Calculated properties

DFT (LDA) gives AgCdAlTe3 [Cm] (+0.8% biaxial strain in the (001) plane) a calculated smallest direct gap of 0.358 eV.

hybrid DFT (HSE06) predicts that SrCdGeSe4 [Ama2] has a calculated smallest direct gap of 2.447 eV. In the lab, it shows a band gap of 1.9 eV (orthorhombic).